{"formula": "AgCuIn4", "sg": "C2/m, monoclinic", "xc": "r²SCAN", "ΔHf [eV atom⁻¹]": 0.01}
{"formula": "AgSn2Bi", "sg": "P21/m, monoclinic", "xc": "PET-OMat-S (machine-learned potential)", "ΔHf [eV atom⁻¹]": 0.05}